Calculations on Ti2I3Br3 (Pm, No. 6) with r2SCAN+U+rVV10 yield a Ti 3d orbital occupancy per atom of 2.5, a mean energy of the filled titanium 3d states measured from the valence band edge of -2.11 eV, an I 5p orbital occupancy per atom of 5.3, a mean energy of the filled iodine 5p states measured from the valence band edge of -1.97 eV, a Br 4p orbital occupancy per atom of 5.4 and a mean energy of the filled bromine 4p states measured from the valence band edge of -2.91 eV.

Calculations on MgSb3 (Cmcm, No. 63) with r2SCAN+rVV10 yield a Sb 5s orbital occupancy per atom of 1.8, a DOS-weighted average of E − EF over occupied Sb 5s states of -8.94 eV, a Sb 5p orbital occupancy per atom of 3.6 and a DOS-weighted average of E − EF over occupied Sb 5p states of -2.57 eV.

With r²SCAN, we obtain for TaCrB2 (Amm2, No. 38) a Ta 5d orbital occupancy per atom of 3.9, a DOS-weighted average of E − EF over occupied Ta 5d states of -3.91 eV, a Cr 3d orbital occupancy per atom of 5.1, a DOS-weighted average of E − EF over occupied Cr 3d states of -2.64 eV, a B 2p orbital occupancy per atom of 2.5 and a DOS-weighted average of E − EF over occupied B 2p states of -5.20 eV.

Calculations on C10H13BrN2O4 (P21, No. 4) with r2SCAN+rVV10 yield a N 2p orbital occupancy per atom of 2.8, a mean energy of the filled nitrogen 2p states measured from the valence band edge of -7.72 eV, a Br 4p orbital occupancy per atom of 5.7 and a mean energy of the filled bromine 4p states measured from the valence band edge of -0.37 eV.